DFT results

Within r²SCAN, AlHf5C2 (P-6m2) (remark: doubtful) is found to have a mean atomic volume of 17 Å³/atom.
Y4Ni3Pt (P4/mmm) was studied in GGA-PBEsol, where its DOS near EF (about ±0.2 eV) equals 0.646 states/eV per atom.
Within r²SCAN, Al3Cu2Ni (P4/mmm) (in the unit cell of AuCu2Al3) is found to have an average distance from each atom to its closest neighbor of 2.650 Å and a ⟨dNN⟩ (Ni site, 10-fold coordination) of 2.651 Å.
Within PET-MAD-S 1.6 (machine-learned potential), TiHfC (P4/nmm) is found to have a heat of formation of -0.4 eV/atom.
TiWS2Se2 (P3m1) was studied in PBEsol+DMFT, where its calculated Eg equals 0.0 eV.
ReTe2Cl12 (P-1) was studied in r²SCAN-L, where its highest spin magnetic moment among all atomic sites equals 2.216 μB.
Sn2Mn (I4/mmm) was studied in PBEsol+SOC (remark: not the ground state), where its net spin moment equals 1.1 μB/atom.
Within HSE06, Hf2CN4 (P-3m1) ((0001) biaxial strain, ε = +3%) is found to have a mean atomic volume of 13 Å³/atom.
Lu3C2 (P-3m1) was studied in PET-MAD-S 1.6 (machine-learned potential), where its stiffness matrix element C44 equals 42.67 GPa and its ν (Hill average) equals 0.238.
A sheet of Sn4Se3Te5 was studied in GGA-PBEsol, where its DOS near EF (about ±0.2 eV) equals 0.395 states/eV per atom.
Cs2MnI6 (Fm-3m) was studied in SevenNet-l3i5 (machine-learned potential), where its Voigt–Reuss–Hill shear modulus equals 2.03 GPa, its VRH Young's modulus equals 5.36 GPa, its stiffness matrix element C11 equals 7.17 GPa, its stiffness matrix element C12 equals 3.86 GPa, its stiffness matrix element C44 equals 2.33 GPa and its ν (Hill average) equals 0.320.
Within r²SCAN, In3Cu4Ag (P3m1) is found to have a DOS near EF (about ±0.2 eV) of 0.316 states/eV per atom.
Co2W (Fd-3m) was studied in r²SCAN, where its mass per unit volume equals 13.60 g/cc, its average distance from each atom to its closest neighbor equals 2.488 Å, its lattice parameter a equals 6.654 Å and its ⟨dNN⟩ (W site, 16-fold coordination) equals 2.789 Å.
Rb2SBr4 (I4/mmm) (+1.5% shear, axes [100] and [001]) was studied in r²SCAN, where its calculated smallest direct gap equals 2.162 eV.
ordered Ti0.75Zr0.25S2 (R-3m) was studied in r²SCAN+D3(BJ), where its mass per unit volume equals 3.300 g/cc, its average distance from each atom to its closest neighbor equals 2.438 Å, its lattice parameter a equals 6.958 Å and its ⟨dNN⟩ (Ti site, 6-fold coordination) equals 2.432 Å.
ordered Pt2CdIn0.5Ga0.5 (P4/mmm) was studied in PET-MAD-S 1.6 (machine-learned potential), where its Voigt–Reuss–Hill shear modulus equals 39.90 GPa, its VRH Young's modulus equals 109.6 GPa, its stiffness matrix element C11 equals 186.8 GPa, its stiffness matrix element C12 equals 114.8 GPa, its stiffness matrix element C13 equals 129.2 GPa and its stiffness matrix element C33 equals 176.1 GPa.